crystal & space group & method & result \\
\hline
CdZn4S4Te & R3m & GGA-PBE & elastic stiffness c44 21.85 GPa \\
In4GaP3Sb2 & R3m & GGA-PBEsol & elastic stiffness c44 23.15 GPa; Poisson's ratio from the Hill-averaged bulk and shear moduli 0.307; calculated Vickers hardness (empirical relation) 3.655 GPa; longitudinal wave speed cL in a polycrystal 4.101 km/s; speed of sound (shear waves, polycrystal) 2.165 km/s; ΘD (elastic) 237.8 K \\